amorphous InGaZnO4 (a-InGaZnO4), Zn atom (bonded to 4 O; 3.39 Å from the defect) at an O vacancy holding one H (charge -1; as H on metal; the missing O was bonded to 3 In and 1 Zn; nearest metals Zn at 1.5 Å, Zn at 1.7 Å, Zn at 1.8 Å, Zn at 2.4 Å and Zn at 3.2 Å) / r2SCAN (remark: such values missed their lab check; a learned potential made the glass; metals trap two of the electrons, and in HSE06 such forms are almost never as stable as charge +1; includes a lasting rearrangement of the glass) / ⁶⁷Zn C_Q: -19.2 MHz / η_Q: 0.88